{"compound": "rhombohedral NiTiO3", "space_group": "R3c", "method": "r2SCAN+U", "phonon mean free path at 50% cumulative lattice thermal conductivity at room temperature (BTE, r2SCAN+U) [nm]": 42.6, "four-phonon contribution to the total scattering rate of heat-carrying phonons at room temperature (BTE, r2SCAN+U) [%]": 3.6}
{"compound": "monoclinic CuMg2V2O8", "space_group": "P21/c", "method": "r2SCAN+U", "phonon mean free path at 50% cumulative lattice thermal conductivity at room temperature (BTE, r2SCAN+U) [nm]": 55.1, "four-phonon contribution to the total scattering rate of heat-carrying phonons at room temperature (BTE, r2SCAN+U) [%]": 6.8}
{"compound": "triclinic Sr12Mn6O23", "space_group": "P-1", "method": "r2SCAN+U", "phonon mean free path at 50% cumulative lattice thermal conductivity at room temperature (BTE, r2SCAN+U) [nm]": 55.9, "four-phonon contribution to the total scattering rate of heat-carrying phonons at room temperature (BTE, r2SCAN+U) [%]": 4.0}
{"compound": "orthorhombic Gd2TiO5", "method": "r2SCAN+U", "phonon mean free path at 50% cumulative lattice thermal conductivity at room temperature (BTE, r2SCAN+U) [nm]": 74.2, "four-phonon contribution to the total scattering rate of heat-carrying phonons at room temperature (BTE, r2SCAN+U) [%]": 3.3, "relative increase in r²SCAN+U κph at room temperature with isotope scattering switched off [%]": 0.69}